Formula	Symmetry	System	Method	Remark	Result	experiment
AgAl₃Sb₂Te₂	P4̄m2, #115	-	r²SCAN+rVV10	-	ΔE_f -0.30 eV atom⁻¹	-
AlB2-type VB₂	-	(101̄1) facet	r²SCAN	-	electron work function 4.68 eV	VB2 (P6/mmm): work function 3.95 eV (thermionic constant term, thermionic emission)
Cs₂AlTi₂BO₈	Pna2₁, #33	(010) facet	r²SCAN	-	ionization potential (IP) 6.42 eV	-
AgScOSe	P4/nmm, #129	-	HSEsol	-	theoretical minimum direct band gap 1.98 eV; theoretical density 6.40 g/cm³; energy relative to competing phases 111 meV/atom	-
Ca₅Al₂P₆	Pbam, #55	-	HSE	-	theoretical bandgap 1.19 eV	-
ZnGeO₃ ilmenite	-	-	r²SCAN	-	theoretical density 6.26 g/cm³; energy relative to competing phases 16 meV/atom; cohesive energy (E_coh) 4.53 eV atom⁻¹	-
Nb4MoC5	R-3m	-	r²SCAN	-	net magnetization 0.00 Bohr magnetons per atom	-
AlRe3O12	R3c	-	r²SCANh, of the electrons alone, at long wavelengths	-	refractive index anisotropy (Δn) 0.030; refractive index 1.618	-
NdAsSe	Amm2, #38	gap: HSE06, wavelength: 589, thickness: 500	r²SCAN+rVV10 with independent particles and HSE06's gap, where absorption reaches 1 per μm	0.64 eV above the gap	optical absorption edge taken at α = 1 μm⁻¹ 1.14 eV	-
CoBe₆	R3̄, #148	-	r²SCAN	-	volume per atom 8.3 Å3/atom	-
Tl₄O₃	P2₁/m, #11	carriers: both	HSE06 with spin-orbit coupling where it matters, averaged at 300 K	-	⟨m_h*⟩ (HSE06) 0.84 m_e	-
BaSrMn₂O₆	Fm3̄m, #225	-	HSE06, on the structure from r²SCAN+U	-	clamped-ion dielectric permittivity ε(∞) 7.94	-